Calculated properties

Hf-doped InGaZnO₄ (R3m, 6.25% of Ga sites, 7.7×10²⁰ cm⁻³), crystal with separate Ga and Zn layers, neutral dopants in a periodic supercell, undoped r2SCAN lattice parameters, without SOC
functional: TASK on r2SCAN geometries
remark: not checked against measurements
electron Fermi energy (E_F − E_c) with the donors replaced by host atoms and their electrons compensated by jellium: 0.925 eV

pseudomorphic Co film on Al(110), coverage of 1 monolayer
functional: r2SCAN+rVV10
remark: includes a change of the substrate itself; a form with a torn or sheared substrate is lower
surface work function: 4.85 eV
nearest-neighbour distance between first-layer atoms and substrate Al atoms: 2.27 Å
absolute Hirshfeld spin moment per atom of the top layer: 0.85 μB
d-band center of the top layer relative to the Fermi level: -1.10 eV